Computed values

HISS run on ZrIn2Al (I4/mmm), (100) surface, 8.2 Å film finished: calculated VBM–CBM gap = 0.00 eV
LDA run on molybdenum ruthenium nitride Mo7RuN8 (P3m1), fluorine replacing nitrogen (F_N) (site 4 of 4), on 1 of 16 sublattice sites (remark: doubtful: it includes the strain energy of another functional's geometry) finished: substitution energy E_sub = 0.91 eV
r2SCAN run on FPRuSr (P4/nmm), (100) surface, slab thickness = 10.0 Å finished: work function = 3.52 eV
r2SCANh run on barium strontium hafnium oxide BaSrHf2O6 (Pm) finished: calculated VBM–CBM gap = 4.71 eV
HSE06 run on manganese nickel fluoride MnNiF6 (R-3), (11-20) surface, slab thickness = 9.9 Å finished: electron affinity (EA) = 8.64 eV
HISS run on FeAs, (001) film, about 9 Å thick, with Sb for the outermost As finished: calculated VBM–CBM gap = 0.00 eV
r2SCAN run on yttrium iridium silicide Y2IrSi2 (C2/m), (010) surface, slab thickness = 8.3 Å finished: work function = 3.86 eV
r2SCAN+D3(BJ) run on strontium scandium niobium oxide Sr2ScNbO6 (C2/m), nitrogen replacing oxygen (N_O) (5-fold site), on 1 of 24 sublattice sites finished: total magnetic moment per cell = 1 μB, highest spin moment of any atom = 0.664 μB
MACE-MPA-0 (machine-learned potential) run on rhombohedral Ba2BiO6Ta, strontium replacing tantalum (Sr_Ta), on 1 of 4 sublattice sites finished: substitution energy E_sub = 5.80 eV
PBEsol run on Al6As4GaP3 (C2/m), magnesium replacing aluminum (Mg_Al) (next to 5 As and 1 P), on 1 of 18 sublattice sites finished: unit cell dimension a = 12.18 angstrom, b-axis lattice constant = 3.630 angstrom, lattice constant c = 11.02 angstrom, average distance from the dopant site to its 6 nearest neighbors = 2.704 angstrom, per-atom volume change ΔV/V_0 = 0.432 %
r2SCAN+D3(BJ) run on C2F6O6S2Zn (R-3) finished: V/N = 12.6 A^3/atom
SevenNet-l3i5 (machine-learned potential) run on 1T-PtSe2 (P-3m1), gold replacing platinum (Au_Pt), on 1 of 9 sublattice sites (remark: doubtful: it includes the strain energy of another functional's geometry) finished: substitution energy E_sub = 1.27 eV
r2SCAN run on strontium lead germanide SrPbGe (Pnma) finished: DOS within ~0.4 eV of E_F = 0.503 states/eV per atom
AM05 run on palmierite-type Ba3Nb2O8, tin replacing niobium (Sn_Nb), on 1 of 4 sublattice sites (remark: doubtful: it includes the strain energy of another functional's geometry) finished: substitution energy E_sub = 7.19 eV
PBEsol+DMFT run on RuPt4Cu2Al intermetallic (P4/mmm) finished: largest paramagnetic-state d-shell local moment at long times = 0.688 μB, maximum equal-time d-shell moment = 1.660 μB
PBEsol+DMFT run on Be6NiZn intermetallic (R-3m), (11-20) surface, slab thickness = 3.7 Å finished: largest paramagnetic-state d-shell local moment at long times = 0.046 μB, maximum equal-time d-shell moment = 0.866 μB, quasiparticle mass enhancement factor m*/m_b = 1.065
r2SCAN+rVV10 run on Cu4Zn3Al2 intermetallic (P-3m1), (10-10) surface, slab thickness = 3.6 Å finished: DOS within ~0.2 eV of E_F = 0.426 states/eV per atom
HSE06 run on La2CuGa4Al3 intermetallic (P-4m2), neutral aluminum vacancy (V_Al) (5-fold site), supercell size: 30 atoms (remark: doubtful: the average over energy may be far from the value at the Fermi level itself, and can even change the other way) finished: DOS within ~0.4 eV of E_F = 0.242 states/eV per atom
HSE06 run on ClHNiO (R3m), (010) surface, slab thickness = 4.9 Å finished: calculated VBM–CBM gap = 3.48 eV
MACE-MPA-0 (machine-learned potential) run on Zr2AuZn (I4/mmm), neutral Zn vacancy, 32-atom cell, from the pure elements finished: defect formation energy = 1.55 eV
r2SCAN run on AsIn2Mg4N8P (Pm) finished: effective mass of electrons = 0.25 mₑ
r2SCAN run on Cu8Al intermetallic (I4/mmm), (110) surface, slab thickness = 10.8 Å (remark: doubtful) finished: DOS within ~0.2 eV of E_F = 0.379 states/eV per atom
PBEsol run on tantalum titanium oxide TaTi2O6 (P-31m), (11-20) surface, slab thickness = 5.0 Å finished: DOS within ~0.2 eV of E_F = 0.249 states/eV per atom, spin polarisation near the Fermi level = 61.64 %, highest spin moment of any atom = 0.308 μB
HSE06 run on titanium vanadium carbide Ti2V3C4 (C2/m) (remark: doubtful: it includes the strain energy of another functional's geometry) finished: formation energy per atom = -0.80 eV atom⁻¹
r2SCAN run on Ti3VIn2 (Amm2) (remark: doubtful) finished: DOS within ~0.4 eV of E_F = 0.673 states/eV per atom, spin polarisation near the Fermi level = 4.77 %, Hill-averaged shear modulus G_H = 36.72 GPa, Hill Young's modulus E_H = 98.63 GPa, highest spin moment of any atom = 2.105 μB, enthalpy of mixing ΔH_mix from the I4/mmm end members V2In and Ti2In = -17.20 meV/atom
MVS run on CaAuCu4 intermetallic (F-43m), neutral gold vacancy (V_Au), supercell size: 24 atoms finished: DOS within ~0.4 eV of E_F = 0.358 states/eV per atom
r2SCAN run on tin titanium oxide Sn2TiO4 (P4_2/mbc), arsenic replacing oxygen (As_O) (next to 1 Sn and 2 Ti), on 1 of 16 sublattice sites finished: total magnetic moment per cell = 1 μB, highest spin moment of any atom = 0.267 μB
PBEsol run on Rh2CoAl intermetallic (P3m1), (11-20) surface, slab thickness = 5.4 Å finished: surface energy σ = 2.44 J/m^2
BEEF-vdW run on Fe2PtCo4Ni2 (C2/m) finished: net magnetization = 1.51 μ_B/atom
MVS run on Ta7Rh6 intermetallic (R-3m), (10-11) surface, slab thickness = 8.8 Å finished: DOS within ~0.2 eV of E_F = 1.029 states/eV per atom
HSE12s run on C5Ge3Si4Sn4 (P1), neutral antisite silicon on the carbon sublattice (Si_C) (site 3 of 5), supercell size: 32 atoms finished: DOS within ~0.4 eV of E_F = 0.075 states/eV per atom
AM05+U run on scandium copper oxide ScCu2O4 (C2/c) (remark: doubtful: the cells may differ in a second way, such as a distortion that only some of them made, so their differences needn't come from the stated change) finished: DOS within ~0.4 eV of E_F = 0.254 states/eV per atom, spin polarisation near the Fermi level = 93.02 %, highest spin moment of any atom = 0.345 μB